ordered Ba0.5Ca0.5 (space group Fd-3m, #227) was studied in r²SCAN, where its volume equals 52.0 Å³/atom. Within r2SCAN+U, CuMnF4 (space group P2_1/c, #14) is found to have a largest atomic moment of 4.19 μB, a magnetisation of 0.63 T and a lead of parallel spins over the best other order of -54 meV per magnetic atom.